Calculated properties

According to PET-MAD-S 1.6 (machine-learned potential), Sr₂Ir₂Al₇Cd [P2/m, No. 10] has a compression modulus of 67 GPa. At the PET-OMAD-S (machine-learned potential) level, In₃AlP₂Sb₂ [P3m1, No. 156] (-1% biaxial strain in the (10-10) plane) shows a strain energy per atom of 1.667 meV/atom and an average in-plane stress (tensile positive) of -0.923 GPa. At the PBEsol level, VMo₂Mn₆Si₃ [C2/m, No. 12] shows a minimum optical phonon frequency ω_min at the Γ point (imaginary modes negative) of 161.5 cm^-1. At the WC level, YSc₂SiC [P4/mmm, No. 123] shows a mean density of states in a window of roughly ±0.2 eV centred on EF of 0.464 states/eV per atom. At the r2SCAN level, C4H5BrIN3 [P-1] shows a calculated bandgap energy of 2.34 eV. According to HISS, Fe4IrNiGe2 [P-4m2] has a net magnetization of 1.50 μ_B/atom. At the PBEsol level, MgCuAgI₄ [Aem2, No. 39] shows an electron effective mass of 0.22 m_0. At the r2SCAN+D3(BJ) level, In2SeS [R3m] (remark: without LO-TO splitting) shows a maximum zone-center phonon frequency (no LO-TO splitting) of 270 cm^-1. According to BEEF-vdW, ScAgGe₂ [P4/nmm, No. 129] has a mean density of states in a window of roughly ±0.2 eV centred on EF of 0.492 states/eV per atom. According to SevenNet-0 (machine-learned potential), Cs2SeS2 [Cmc21] (-2% uniaxial strain along [001]) has a strain energy per atom of 0.476 meV/atom and a σ (uniaxial, tension positive) of -0.193 GPa. At the rSCAN level, Ti₅Pb₃ [P6₃/mcm, No. 193] shows a mean density of states in a window of roughly ±0.4 eV centred on EF of 0.959 states/eV per atom. In the lab, IrSn2 (Fm-3m) shows a band gap of 0 eV (a metal, no gap). According to PBEsol, IrSn₂ [Fm3̄m, No. 225] has a calculated bandgap energy of 0.00 eV. According to r2SCAN, MnRh₂SO₈ [P2/m, No. 10] has a mean density of states in a window of roughly ±0.4 eV centred on EF of 0.309 states/eV per atom, a spin polarization near the Fermi level of 35.33 % and a largest single-site spin moment (m_max) of 3.084 Bohr magnetons. According to HSE06, PtO [F4̄3m, No. 216] has a mean density of states in a window of roughly ±0.2 eV centred on EF of 1.148 states/eV per atom. At the vdW-DF3-opt2 level, Ir2AgRu4 [Imm2] (at 2 GPa) shows a mean density of states in a window of roughly ±0.2 eV centred on EF of 0.994 states/eV per atom. At the PBEsol level, VO2 [Cmcm] (+1.5% biaxial strain in the (001) plane) shows a net magnetization of 0.33 μ_B/atom. According to PBEsol, MgPb₃S₂SeTe [I4mm, No. 107] has a mh* (harmonic average over directions) of 0.193 m_0. At the MACE-MPA-0 (machine-learned potential) level, Ni₂PdIn₂ [P3m1, No. 156] shows a minimum optical phonon frequency ω_min at the Γ point (imaginary modes negative) of 64.85 cm^-1. At the EAM (force field) level, FePd₆Au [P4/mmm, No. 123] shows a compression modulus of 189 GPa. At the GFN1-xTB (tight binding) level, B₇N₄P₃ [I4̄m2, No. 119] (+1% uniaxial strain along [100]) shows an electron effective mass of 2.19 m_0. According to PBEsol, Bi₂O₂Se [I4/mmm, No. 139] has a threshold energy for strong absorption (10 per micrometer) of 1.676 eV, a reflectance at 589 nm of 40.91 %, a n(589 nm) of 4.337, a 589 nm extinction coefficient of 0.935, a n(193 nm) of 1.133 and a 193 nm extinction coefficient of 1.794. At the r2SCAN level, MgVF₅ [C2/c, No. 15] shows a heat of formation of -3.45 eV per atom. According to r2SCAN+rVV10, Pb₃P₂O₈ [C2/m, No. 12] (remark: doubtful) has a mh* (harmonic average over directions) of 1.696 m_0. According to SevenNet-l3i5+D3(BJ) (machine-learned potential), AgCdInSe₃ [Cm, No. 8] (Cm order with 57% unlike pairs) has a compression modulus of 49 GPa. According to GAM, LiNbRuPb [F4̄3m, No. 216] has a cell volume per atom of 16.7 Å³/atom. According to PBEsol, Mn₆FeGaN₂ [Fm3̄m, No. 225] has a calculated bandgap energy of 0.00 eV. According to r2SCAN, PtV₂S₂Se₄ [C2/m, No. 12] has a mean density of states in a window of roughly ±0.2 eV centred on EF of 0.229 states/eV per atom. According to r2SCAN+D3(BJ), MgSn₃O₄ [I4mm, No. 107] has a length of lattice vector a of 3.816 Å, a unit cell dimension c of 18.70 Å, a theoretical density of 5.422 g/cm3, a mean NN distance of 2.121 Å, a shortest Sn–neighbor distance in the first coordination shell of 2.181 Å and a longest Sn bond length in the first coordination shell of 2.272 Å. At the PBEsol level, LaNd₂SnO [P4/mmm, No. 123] shows a net magnetization of 1.58 μ_B/atom. According to AM05+SOC, HfFeSb [P6₃mc, No. 186] has a net magnetization of 0.30 μ_B/atom. According to HSE06, MgCdZnSe₃ [P6₃mc, No. 186] (at 3 GPa) has a length of lattice vector a of 4.116 Å, a unit cell dimension c of 20.29 Å, a theoretical density of 4.897 g/cm3, a mean NN distance of 2.495 Å, a shortest Mg–neighbor distance in the first coordination shell of 2.518 Å and a longest Mg bond length in the first coordination shell of 2.537 Å. According to LDA, ScZr₂As [Cmcm, No. 63] has a mean density of states in a window of roughly ±0.2 eV centred on EF of 1.026 states/eV per atom.